PbZn3Se2Te2 (Pmm2) (on the lattice of CdZn3Se2Te2) was studied in TASK (remark: doubtful), where its hole mass (harmonic mean over directions) equals 0.458 m_e. Within HSE06, Ba2SrTa2O8 (R-3m) (remark: doubtful) is found to have a hole mass (harmonic mean over directions) of 2.570 m_e. Sc2S2Se (R-3m) was studied in r²SCAN+D3(BJ), where its hole mass (harmonic mean over directions) equals 0.940 m_e, its shear modulus (Hill average) equals 22.61 GPa, its Young's modulus (Hill average) equals 57.19 GPa, its elastic constant C11 equals 120.0 GPa and its elastic constant C12 equals 32.00 GPa. Within SCC-DFTB+LJ (tight binding), C4H6 (C2/m) is found to have a hole mass (harmonic mean over directions) of 2.181 m_e. Mg2Al2S2Se3 (P-3m1) was studied in AK13, where its hole mass (harmonic mean over directions) equals 0.727 m_e. Within rSCAN, HfPbSi2O8 (P3) (remark: doubtful) is found to have a hole mass (harmonic mean over directions) of 3.437 m_e. GaAl3N4 (P-43m) was studied in GLLB-SC, where its hole mass (harmonic mean over directions) equals 0.679 m_e. ZnB2SiO6 (R-3) was studied in GAM (remark: doubtful), where its hole mass (harmonic mean over directions) equals 1.673 m_e.